Computed values

When TaNbCo4Mo2 (No. 115) (+1.5% isotropic strain within the (001) plane) is calculated with OFR2, the electronic density of states near the Fermi level (within about 0.2 eV) is 1.343 states/eV per atom.

When Sn2As2Se (No. 166) is calculated with r2SCAN+D3(BJ), the electronic density of states near the Fermi level (within about 0.2 eV) is 0.495 states/eV per atom.

We ran LAK on L12 Ni3Sn (remark: doubtful: the average over energy may be far from the value at the Fermi level itself, and can even change the other way) and found that its electronic density of states near the Fermi level (within about 0.2 eV) is 0.678 states/eV per atom.

When InRhCo2C (No. 123) is calculated with DFT-LDA, the electronic density of states near the Fermi level (within about 0.2 eV) is 0.499 states/eV per atom.

We ran EV93 on B20 MnSi (No. 198) ([001] axis strained uniaxially by +1%) and found that its electronic density of states near the Fermi level (within about 0.2 eV) is 0.524 states/eV per atom, its electron spin polarization in an energy window around EF is -67.89 % and its largest atomic spin magnetic moment is 1.074 μ_B. In experiments on unstrained MnSi (cubic B20, P213), the ordered moment is 0.4 μB (for Mn, helimagnetic ordered state).

When LaBi2 (No. 65) is calculated with vdW-DF2, the electronic density of states near the Fermi level (within about 0.2 eV) is 0.527 states/eV per atom.

We ran SCAN on HfCuSiAs (No. 129) and found that its electronic density of states near the Fermi level (within about 0.2 eV) is 0.164 states/eV per atom.

When Ga2Sc3N5 (No. 139) (using the Ga2Al3N5 cell parameters) is calculated with GGA-PBEsol, the electronic density of states near the Fermi level (within about 0.2 eV) is 0.015 states/eV per atom.

When VB (No. 62) is calculated with AM05, the electronic density of states near the Fermi level (within about 0.2 eV) is 0.267 states/eV per atom.

We ran r²SCAN on C54-TiSi2 (strained +1.5% in shear between [100] and [001]) and found that its electronic density of states near the Fermi level (within about 0.2 eV) is 0.345 states/eV per atom, its E_strain is 1.231 meV atom⁻¹ and its shear stress τ is 1.824 GPa.

When Ru3Ni (No. 25) (-1.5% isotropic strain within the (001) plane) is calculated with vdW-DF-cx, the electronic density of states near the Fermi level (within about 0.2 eV) is 1.030 states/eV per atom and the ⟨vF⟩ is 3.395 10⁵ m/s.

We ran PBEsol+U on CeGd2In3 (P4/mmm) and found that its electronic density of states near the Fermi level (within about 0.2 eV) is 1.403 states/eV per atom, its electron spin polarization in an energy window around EF is 57.77 % and its largest atomic spin magnetic moment is 7.363 μ_B.

When SrRuSn3 (No. 107) (using the SrNiSn3 cell parameters) is calculated with SCAN+rVV10, the electronic density of states near the Fermi level (within about 0.2 eV) is 0.664 states/eV per atom.

When TaNbNiAl5 (No. 25) is calculated with GGA-PBEsol, the electronic density of states near the Fermi level (within about 0.2 eV) is 0.633 states/eV per atom, the GH is 82.68 GPa, the Young's modulus (Voigt–Reuss–Hill average) is 207.9 GPa, the Poisson's ratio νH in the Hill approximation is 0.257, the polycrystalline longitudinal sound velocity is 6.270 km/s and the transverse elastic wave velocity in the polycrystal is 3.586 km/s.

We ran rSCAN on Pd7Au (No. 225) and found that its electronic density of states near the Fermi level (within about 0.2 eV) is 1.767 states/eV per atom.

When ZnNi5 (No. 189) is calculated with GGA-PBEsol, the electronic density of states near the Fermi level (within about 0.2 eV) is 1.501 states/eV per atom, the electron spin polarization in an energy window around EF is -66.68 %, the largest atomic spin magnetic moment is 0.402 μ_B, the E_MAE (easy axis > 0) is 0.022 meV atom⁻¹, the magnetocrystalline anisotropy energy per unit volume (positive values favor an easy axis) is 0.334 MJ/m³ and the orbital moment of the most magnetic element is 0.032 μ_B.